DFT results

Formula & Space group & Theory & Real part of the relative permittivity at 633 nm & Imaginary relative permittivity (2nk) at 633 nm \\
\hline
Ag8Zn2Sn & P2/m & r2SCAN & -17 & 15 \\
Ca4YS5 & I4/mmm & r2SCAN & 2.4 & 0.42 \\
SrRhInSn & R3m & r2SCAN & -4.1 & 12 \\
LaAuZnIn & F-43m & r2SCAN & -13 & 13 \\
PtAuIn4 & P4/mmm & r2SCAN & -7.4 & 9.8 \\
HfPoS & P3m1 & r²SCAN+rVV10 & 1.5 & 4.4 \\
TiFeRhPt & I-4m2 & r2SCAN & 9.0 & 38 \\
LaMg6Ag & R-3m & r2SCAN & -22 & 28 \\
PaH2Te & Pmmn & r2SCAN & 16 & 3.8 \\
TaZn2Ga & P4/mmm & r2SCAN & 9.6 & 14 \\
Ca2Ag4In5 & Immm & r2SCAN & -8.2 & 20 \\
Ni3Sn2Se2 & R-3m & r2SCAN & 1.4 & 17 \\
Cu3ZnGe & P-1 & r2SCAN & -17 & 21 \\
IrPdIn2 & Fm-3m & r2SCAN & -3.3 & 10 \\
Mg3Ni2Ga & Fd-3m & r2SCAN & -14 & 28 \\
Sb3As2 & R-3m & r²SCAN+rVV10 & -44 & 11 \\
Ti3Ir2Ga & P4/mmm & r2SCAN & 17 & 26 \\
ScZrAgIn & F-43m & r2SCAN & 0.85 & 14 \\
Ba2Pd3In & R-3m & r2SCAN & 1.2 & 12 \\
BaZn2Al4 & Cmmm & r2SCAN & -19 & 25 \\
SrNiSn3 & Cmmm & r2SCAN & 4.1 & 19 \\
In3AsS2 & Immm & r2SCAN & 0.15 & 4.2 \\
Nb2Rh9Pd & P4/mmm & r2SCAN & -8.7 & 46 \\
InGaSn6 & P4/mmm & r2SCAN & -40 & 31 \\
ZrHg2In & P4/mmm & r2SCAN & 2.8 & 39 \\
MnPd2Ag & I4/mmm & r2SCAN & -1.5 & 29 \\
Ba2Ag4AuGa3 & P-4m2 & r2SCAN & -9.8 & 15 \\
Ho3Rh9Sn3Si2 & P-62m & r2SCAN & 1.1 & 21 \\
ordered Ba0.5Sr0.5La & P4mm & r2SCAN & -9.9 & 14 \\
Sc2MgIn9 & P4/mmm & r2SCAN & -24 & 26 \\
Ra2AgO3 & Immm & r2SCAN & 4.7 & 0.91 \\
YNiCu2Ga & Imm2 & r2SCAN & -9.8 & 15 \\